crystal & space group & system & method & remark & result \\
\hline
amorphous Ga-Zn oxide (Ga:Zn = 1:5) & - & O atom (bonded to 4 Zn at 1.93 to 2.08 Å), defect-free, quenched sample 4 & r²SCAN with semicore states & such values missed their lab check; a learned potential made the glass & ¹⁷O C_Q 3.88 MHz \\
fluorinated wurtzite ZnO(10$\bar{1}$0) with 11.9 F per nm² & - & etch step HF(g) → F (on 3 Zn) + H (on 1 O), with the surface's O-Zn parted (HF splitting its H-F bond, starting over Zn and O), in-plane cell area of 1.34 nm² & r²SCAN+rVV10 & not checked against measurements; the surface is metastable, as it has a lower form & E$_{ads}$ of the reactant (negative if bound) -0.62 eV; E(product) − E(separated reactants) -1.14 eV \\
AlTi & P4/mmm, no. 123 & argon hopping between interstitial positions & PBEsol on rescaled r²SCAN geometries & not checked against measurements; run without spin, though r2SCAN would give the crystal moments; reaching this path from the most stable site may cost more & classical energy barrier to three-dimensional migration (no ZPE) 1.38 eV; E$_m$ for 3D diffusion (incl. r2SCAN ZPE) 1.36 eV \\
theta-Al$_2$O$_3$ & - & tantalum hopping between interstitial positions, path: the lowest for long-range travel along one line, charge +2 & HSE06 & a rival form or path lies close; the supercell may bias an open shell's anisotropy; not checked against measurements & lowest principal value of the elastic dipole difference, saddle point minus orientation-averaged ground state (positive = expansive) -5.0 eV; intermediate principal value of the saddle-point elastic dipole tensor relative to the orientation-averaged ground state (positive = expansive) 0.7 eV; max. principal value of the migration dipole tensor, transition state minus orientational average of the ground state (> 0 for expansion) 4.7 eV \\